First-principles data

Calculations on a single gas-phase pair of neutral Ti and V atoms (lowest electronic state found, head-on collision, by centre-of-mass energy) with scalar-relativistic PBE0 (remark: not checked against measurements) yield a distance of closest approach r_0 at E = 1000 eV of 0.4944 angstrom and a distance of closest approach r_0 at E = 3000 eV of 0.3311 angstrom.
With scalar-relativistic Hartree-Fock, we obtain for a single gas-phase pair of neutral Ne and Cs atoms (lowest electronic state found, head-on collision, by centre-of-mass energy) (remark: not checked against measurements; the basis may hold a barely bound electron too tightly) a distance of closest approach r_0 at E = 3000 eV of 0.3396 angstrom.
With scalar-relativistic ωB97M-V, we obtain for a single gas-phase pair of neutral P and Xe atoms (lowest electronic state found, head-on collision, by centre-of-mass energy) (remark: not checked against measurements) a distance of closest approach r_0 at E = 1000 eV of 0.576 angstrom and a distance of closest approach r_0 at E = 3000 eV of 0.3857 angstrom.
Calculations on a single gas-phase pair of neutral Pt and Hg atoms (lowest electronic state found, head-on collision, by centre-of-mass energy) with scalar-relativistic PBE0 (remark: not checked against measurements; lacks spin-orbit coupling, which matters here) yield a distance of closest approach r_0 at E = 1 eV of 2.116 angstrom, a distance of closest approach r_0 at E = 3 eV of 1.994 angstrom, a distance of closest approach r_0 at E = 10 eV of 1.795 angstrom, a distance of closest approach r_0 at E = 30 eV of 1.569 angstrom and a distance of closest approach r_0 at E = 100 eV of 1.295 angstrom.
Calculations on a single gas-phase pair of neutral Cl and Y atoms (lowest electronic state found, head-on collision, by centre-of-mass energy) with scalar-relativistic r²SCAN (remark: not checked against measurements) yield a distance of closest approach r_0 at E = 1000 eV of 0.538 angstrom and a distance of closest approach r_0 at E = 3000 eV of 0.3655 angstrom.
With scalar-relativistic r²SCAN, we obtain for an isolated pair of neutral B and Na atoms (lowest electronic state found, head-on collision, by centre-of-mass energy) (remark: not checked against measurements) a distance of closest approach r_0 at E = 1000 eV of 0.2343 angstrom and a distance of closest approach r_0 at E = 3000 eV of 0.1267 angstrom.
With scalar-relativistic Hartree-Fock, we obtain for an isolated pair of neutral Ca and Br atoms (lowest electronic state found, head-on collision, by centre-of-mass energy) (remark: not checked against measurements) a distance of closest approach r_0 at E = 1 eV of 1.977 angstrom, a distance of closest approach r_0 at E = 3 eV of 1.886 angstrom, a distance of closest approach r_0 at E = 10 eV of 1.689 angstrom, a distance of closest approach r_0 at E = 30 eV of 1.415 angstrom, a distance of closest approach r_0 at E = 100 eV of 1.074 angstrom and a distance of closest approach r_0 at E = 300 eV of 0.798 angstrom.
With scalar-relativistic MP2, we obtain for a single gas-phase pair of neutral H and Co atoms (lowest electronic state found, head-on collision, by centre-of-mass energy) (remark: not checked against measurements; less sure, as one determinant describes the pair poorly) a distance of closest approach r_0 at E = 1 eV of 1.027 angstrom.
With scalar-relativistic Hartree-Fock, we obtain for an isolated pair of neutral B and Sc atoms (lowest electronic state found, head-on collision, by centre-of-mass energy) (remark: not checked against measurements) a distance of closest approach r_0 at E = 1 eV of 1.682 angstrom, a distance of closest approach r_0 at E = 3 eV of 1.541 angstrom, a distance of closest approach r_0 at E = 10 eV of 1.218 angstrom, a distance of closest approach r_0 at E = 30 eV of 0.948 angstrom, a distance of closest approach r_0 at E = 100 eV of 0.715 angstrom and a distance of closest approach r_0 at E = 300 eV of 0.497 angstrom.
With scalar-relativistic MP2, we obtain for a single gas-phase pair of neutral Cl and Fe atoms (lowest electronic state found, head-on collision, by centre-of-mass energy) (remark: not checked against measurements) a distance of closest approach r_0 at E = 3000 eV of 0.3184 angstrom.
With scalar-relativistic LDA, we obtain for a single gas-phase pair of neutral Mg and Cl atoms (lowest electronic state found, head-on collision, by centre-of-mass energy) (remark: not checked against measurements) a distance of closest approach r_0 at E = 1 eV of 1.613 angstrom, a distance of closest approach r_0 at E = 3 eV of 1.543 angstrom, a distance of closest approach r_0 at E = 10 eV of 1.388 angstrom, a distance of closest approach r_0 at E = 30 eV of 1.160 angstrom, a distance of closest approach r_0 at E = 100 eV of 0.841 angstrom and a distance of closest approach r_0 at E = 300 eV of 0.607 angstrom.
Calculations on a single gas-phase pair of neutral Sr and Te atoms (lowest electronic state found, head-on collision, by centre-of-mass energy) with scalar-relativistic MP2 (remark: not checked against measurements) yield a distance of closest approach r_0 at E = 1 eV of 2.185 angstrom, a distance of closest approach r_0 at E = 3 eV of 2.082 angstrom, a distance of closest approach r_0 at E = 10 eV of 1.871 angstrom, a distance of closest approach r_0 at E = 30 eV of 1.579 angstrom, a distance of closest approach r_0 at E = 100 eV of 1.247 angstrom and a distance of closest approach r_0 at E = 300 eV of 0.956 angstrom.